{"formula": "(111) cuprite-type silver oxide surface", "case": "8.2 Å thick layer", "xc": "PBE+D3(BJ)", "electron affinity [eV]": 4.56}
{"formula": "Hf1 S6 Ti1 Zr1", "sg": "R3", "case": "nanosheet, 1 layer thick", "xc": "PBE+D3(BJ)", "calculated bandgap energy [eV]": 0.68}
{"formula": "(100) O4 Si1 Sn1 surface", "sg": "P-421m", "case": "6.8 Å thick layer", "xc": "PBE", "mean NN distance [angstrom]": 1.756, "distance between the top and bottom atomic planes of the slab [angstrom]": 6.549, "shortest nearest-neighbor distance [angstrom]": 1.651}
{"formula": "Al2 In1 O6 Sc1", "sg": "Imm2", "xc": "vdW-DF", "atomic volume [Å^3/atom]": 10.3}